Computed values

## α-cristobalite SiO$_2$(101) with a single-silanol surface concentration of 4.9 × 10¹⁴ cm⁻², reaction O-Zr(NMe2)3* + N2H4 → O-Zr(NMe2)2(NHNH2)* + HNMe2 (co-reactant's ligand exchange; following O-H* + Zr(NMe2)4 → O-Zr(NMe2)3* + HNMe2; the grafted Zr is bonded to one O and one OH of the surface), 1.63 nm² cell
rev-vdW-DF2//r²SCAN+rVV10 results
remark: not checked against measurements; the starting surface has a lower form
adsorption energy E$_{ads}$ of the reactant (negative = exothermic): -0.86 eV
E$_{rxn}$ at the preferred site among those considered (non-interacting reactants to non-interacting products): -0.42 eV